Crystal; Space group; Case; Method; Work function [eV]
Al3 As2 Y2; -; (001) film, about 14 Å thick (on the ordered crystal's own axes), with P for the outermost As; PBEsol; 3.54
TiIrSi2; Pmc21; (010) surface, 9.3 Å film; PBEsol; 4.81
Mo1 Si6 W2; C2/m; (0 0 1) surface, 8.9 Å film; r2SCAN; 4.03
CrNb2CN2; Imm2; (010) surface, 8.6 Å film; r2SCAN; 3.40
Ge1 Mo1 Si5 W2; Cm; (0 1 0) surface, 9.1 Å film; r2SCAN; 4.31
CoFe; Cmmm; (100) surface, 4.2 Å film; PBEsol; 4.06
ordered Ta0.25Nb0.75As0.25P0.75; Cm; (0 1 0) surface, 5.0 Å film; optB88-vdW; 4.61
PtNiSi2; Pmc21; (010) surface, 11.6 Å film; PBEsol; 4.76
ordered RuGe0.5Si0.5; -; (100) film, about 10 Å thick, with Pd for the outermost Ge; r2SCAN; 4.57
Li1 O2 Ti1; P4/mmm; (1 1 0) surface, 8.4 Å film; PBE; 2.52
Mo1 S6 V1 W1; Cm; sheet, 1 layer; rev-vdW-DF2; 5.97
Ba3 Ge2; P4_32_12; (1 0 0) surface, 9.4 Å film; PBEsol; 2.30